{"formula": "gas-phase ion-pair formation e⁻ + CMe2 → CMe⁺ + CH3⁻ + e⁻", "xc": "CCSD(T)//ωB97X-D3(BJ)", "remark": "not checked against measurements; a ground state's spin is unsure", "thermochemical threshold energy at 0 K [eV]": 11.88}
{"formula": "the gas-phase dissociative electron attachment e⁻ + Si(SiH3)F2 → SiF2⁻ + SiH3", "xc": "CCSD(T)//ωB97X-D3(BJ)", "remark": "not checked against measurements", "thermochemical threshold energy at 0 K [eV]": 0.90}
{"formula": "gas-phase dissociative ionization e⁻ + GeH3(NEtMe) → GeH2(NEtMe)⁺ + H + 2 e⁻", "xc": "r²SCAN-D4//ωB97X-D3(BJ)", "remark": "not checked against measurements", "thermochemical threshold energy at 0 K [eV]": 9.64}
{"formula": "the gas-phase dissociative ionization e⁻ + EtSH → CH3CH2S + H⁺ + 2 e⁻", "case": "parent molecule: ethanethiol", "xc": "PBE0-D3(BJ)//ωB97X-D3(BJ)", "remark": "not checked against measurements", "thermochemical threshold energy at 0 K [eV]": 17.19}
{"formula": "gas-phase ion-pair formation e⁻ + InCl3(py) → InCl2(py)⁺ + Cl⁻ + e⁻", "case": "py: pyridine", "xc": "ωB97M-V//ωB97X-D3(BJ)", "remark": "not checked against measurements", "thermochemical threshold energy at 0 K [eV]": 6.91}
{"formula": "gas-phase DEA pathway from SiCl2(SH) to the fragment anion SH⁻ and its neutral counterpart SiCl2", "xc": "CCSD(T)//ωB97X-D3(BJ)", "remark": "not checked against measurements", "thermochemical threshold energy at 0 K [eV]": -0.29}
{"formula": "C2 + F⁺ + 2e⁻ channel in the electron ionization of gas-phase C2F", "case": "parent molecule: fluoroethynyl radical", "xc": "B2GP-PLYP-D3(BJ)//ωB97X-D3(BJ)", "remark": "not checked against measurements", "thermochemical threshold energy at 0 K [eV]": 22.10}
{"formula": "the gas-phase dissociative ionization e⁻ + SiH(NsBu2) → SiH⁺ + NsBu2 + 2 e⁻", "xc": "B2GP-PLYP-D3(BJ)//ωB97X-D3(BJ)", "remark": "not checked against measurements", "thermochemical threshold energy at 0 K [eV]": 11.85}
{"formula": "the gas-phase dissociative electron attachment e⁻ + WF5Cl → WF4Cl + F⁻", "xc": "r²SCAN-D4//ωB97X-D3(BJ)", "remark": "not checked against measurements", "thermochemical threshold energy at 0 K [eV]": 1.76}
{"formula": "gas-phase EI fragmentation H2Se + e⁻ → [SeH]⁺ + H + 2e⁻", "xc": "CCSD(T)//ωB97X-D3(BJ)", "remark": "not checked against measurements", "thermochemical threshold energy at 0 K [eV]": 13.04}
{"formula": "the gas-phase dissociative electron attachment e⁻ + SnMe3(NHMe) → SnMe2(NHMe)⁻ + CH3", "xc": "r²SCAN-D4//ωB97X-D3(BJ)", "remark": "not checked against measurements", "thermochemical threshold energy at 0 K [eV]": 0.96}
{"formula": "gas-phase dissociative ionization e⁻ + GeEt4 → GeEt3⁺ + C2H5 + 2 e⁻", "xc": "PBE0-D3(BJ)//ωB97X-D3(BJ)", "remark": "not checked against measurements", "thermochemical threshold energy at 0 K [eV]": 9.17}
{"formula": "gas-phase dissociative electron attachment e⁻ + dmae → (CH3)2NCH2CH2⁻ + O", "case": "parent molecule: 2-dimethylaminoethoxyl radical", "xc": "r²SCAN-D4//ωB97X-D3(BJ)", "remark": "not checked against measurements", "thermochemical threshold energy at 0 K [eV]": 4.13}
{"formula": "gas-phase EI fragmentation ReOCl2 + e⁻ → [ReOCl]⁺ + Cl + 2e⁻", "xc": "CCSD(T)//ωB97X-D3(BJ)", "remark": "not checked against measurements; some of this molecule's thresholds have a large triples correction", "thermochemical threshold energy at 0 K [eV]": 13.22}
{"formula": "gas-phase dissociative ionization e⁻ + InMe(iPr) → InMe + iPr⁺ + 2 e⁻", "xc": "ωB97M-V//ωB97X-D3(BJ)", "remark": "not checked against measurements", "thermochemical threshold energy at 0 K [eV]": 7.95}
{"formula": "gas-phase dissociative electron attachment e⁻ + Si(NMe2)3(OEt) → Si(NMe2)3 + OEt⁻", "xc": "B2GP-PLYP-D3(BJ)//ωB97X-D3(BJ)", "remark": "not checked against measurements", "thermochemical threshold energy at 0 K [eV]": 3.57}